First-principles data

GGA-PBEsol predicts that CaTi2Ir3 (P4/mmm) (remark: doubtful) has an electronic DOS in a window of about ±0.4 eV centered on the Fermi energy of 0.578 states/eV per atom.
r²SCAN+D3(BJ) predicts that Nb at the Si position in α-cristobalite SiO<sub>2</sub> (25% Nb doping) has a total spin magnetic moment of the cell of 1 μB and a max. atomic spin moment m<sub>s</sub> of 0.432 μB.